Calculated properties

MACE-MPA-0+D3(BJ) (machine-learned potential) predicts that ordered Sn₀.₂Si₀.₈C (space group #156) (+1.5% isotropic strain within the (112̄0) plane) (remark: without LO-TO splitting) has a highest zone-center phonon of 814 cm-1.
DFT (LDA) predicts that a nanosheet of ordered Hf₀.₅Zr₀.₅Se₂ (+3% equibiaxial in-plane strain) (remark: without LO-TO splitting) has a highest zone-center phonon of 232 cm-1.
DFT-PBEsol gives magnesium germanium nitride (MgGeN₂) (space group #160) (-1.6% isotropic strain within the (0001) plane) (remark: without LO-TO splitting) a highest zone-center phonon of 837 cm-1.
PET-OMAD-S+D3(BJ) (machine-learned potential) predicts that In₂GaP₂As (space group #44) (remark: without LO-TO splitting) has a highest zone-center phonon of 364 cm-1.